Calculated properties

As measured, Pt (Fm-3m) has a C44 of 76.5 GPa (fcc), a Poisson's ratio of 0.39 (298 K, annealed), a longitudinal speed of sound of 3.96 km/s (polycrystal, 293 K), a transverse speed of sound of 1.67 km/s (polycrystal, 293 K) and a Debye temperature of 229 K (calorimetric, low-temperature limit). When cubic platinum (Pt) [Fm3̄m, No. 225] is calculated with GGA-PBEsol, the elastic constant C44 is 77.22 GPa, the Poisson's ratio (Hill average) is 0.394, the longitudinal speed of sound in a polycrystal is 4.191 km/s, the transverse speed of sound in a polycrystal is 1.755 km/s and the elastic Debye temperature is 239.5 K. When LiTlF4 [R-3m] is calculated with SevenNet-0 (machine-learned potential), the elastic constant C44 is 30.62 GPa, the Poisson's ratio (Hill average) is 0.391, the longitudinal speed of sound in a polycrystal is 3.519 km/s, the transverse speed of sound in a polycrystal is 1.488 km/s and the elastic Debye temperature is 214.3 K. When hexagonal Gd2O3 [P-3m1] is calculated with PET-OMat-S+D3(BJ) (machine-learned potential), the elastic constant C44 is 73.82 GPa. We ran GGA-PBE on rhombohedral lithium aluminum telluride (LiAlTe₂) [R3̄m, No. 166] and found that its elastic constant C44 is 17.80 GPa, its Poisson's ratio (Hill average) is 0.224, its longitudinal speed of sound in a polycrystal is 3.780 km/s, its transverse speed of sound in a polycrystal is 2.253 km/s and its elastic Debye temperature is 255.0 K. As measured, LaS (Fm-3m) has a Debye temperature of 276 K (NaCl type, calorimetric, from specific heat at helium temperatures). When rock-salt LaS [Fm-3m] is calculated with GGA-PBE, the elastic constant C44 is 23.97 GPa, the Poisson's ratio (Hill average) is 0.285, the longitudinal speed of sound in a polycrystal is 4.923 km/s, the transverse speed of sound in a polycrystal is 2.701 km/s and the elastic Debye temperature is 305.1 K. We ran GGA-PBE on tetragonal ordered GeS₀.₂₅Se₀.₇₅ [P4/mmm, No. 123] and found that its elastic constant C44 is 29.72 GPa, its Poisson's ratio (Hill average) is 0.199, its longitudinal speed of sound in a polycrystal is 4.772 km/s, its transverse speed of sound in a polycrystal is 2.926 km/s and its elastic Debye temperature is 341.9 K. When tetragonal SnPb₂CGe₂ [I4̄m2, No. 119] is calculated with PET-OMat-S (machine-learned potential), the elastic constant C44 is 32.65 GPa, the Poisson's ratio (Hill average) is 0.295, the longitudinal speed of sound in a polycrystal is 3.398 km/s, the transverse speed of sound in a polycrystal is 1.832 km/s and the elastic Debye temperature is 202.1 K. We ran PBE+D3 on cubic BaHg [Pm3̄m, No. 221] and found that its elastic constant C44 is 17.90 GPa, its Poisson's ratio (Hill average) is 0.257, its longitudinal speed of sound in a polycrystal is 2.406 km/s, its transverse speed of sound in a polycrystal is 1.377 km/s and its elastic Debye temperature is 138.1 K. We ran PET-MAD-S 1.6 (machine-learned potential) on NaMgP [P4/nmm] and found that its elastic constant C44 is 41.63 GPa, its Poisson's ratio (Hill average) is 0.157, its longitudinal speed of sound in a polycrystal is 6.702 km/s, its transverse speed of sound in a polycrystal is 4.275 km/s and its elastic Debye temperature is 505.2 K. We ran PET-OMat-S (machine-learned potential) on trigonal Nb₃Co₂NiSi₃ [P3m1, No. 156] and found that its elastic constant C44 is 46.56 GPa, its Poisson's ratio (Hill average) is 0.337, its longitudinal speed of sound in a polycrystal is 6.126 km/s, its transverse speed of sound in a polycrystal is 3.039 km/s and its elastic Debye temperature is 409.2 K. When trigonal ordered InSe₀.₅S₀.₅ [P3m1, No. 156] is calculated with MACE-MPA-0+D3(BJ) (machine-learned potential), the elastic constant C44 is 9.52 GPa. We ran SevenNet-l3i5 (machine-learned potential) on rhombohedral ordered In₀.₈Al₀.₂N [R3̄m, No. 166] and found that its elastic constant C44 is 81.52 GPa, its Poisson's ratio (Hill average) is 0.300, its longitudinal speed of sound in a polycrystal is 6.198 km/s, its transverse speed of sound in a polycrystal is 3.311 km/s and its elastic Debye temperature is 479.3 K. Measurements on unstrained NbC (Fm-3m) find a Poisson's ratio of 0.227 and a Debye temperature of 761 K (calorimetric, per gram-atom of alloy, low-temperature heat capacity). Measurements on unstrained NbC (rock salt, Fm-3m) find a C44 of 150 GPa (single crystal). We ran GGA-PBEsol on cubic niobium carbide (NbC) [Fm3̄m, No. 225] (cell parameters taken from HfC) and found that its elastic constant C44 is 150.9 GPa, its Poisson's ratio (Hill average) is 0.184, its longitudinal speed of sound in a polycrystal is 7.635 km/s, its transverse speed of sound in a polycrystal is 4.752 km/s and its elastic Debye temperature is 677.2 K. We ran MACE-MPA-0 (machine-learned potential) on Pd6GeSi2 [P-6] and found that its elastic constant C44 is 77.12 GPa. When tetragonal HfAgSi₂ [P4/nmm, No. 129] is calculated with PET-OMAD-S (machine-learned potential), the elastic constant C44 is 81.95 GPa. We ran SevenNet-0 (machine-learned potential) on hexagonal Ga₃V₃As₈ [P6̄, No. 174] and found that its elastic constant C44 is 10.79 GPa.